DFT results

* Hf4AlGe (I422): TPSS (remark: doubtful: it includes the strain energy of another functional's geometry) formation energy referenced to the I4/mcm phases of Hf₂Ge and Hf₂Al -19.63 meV per atom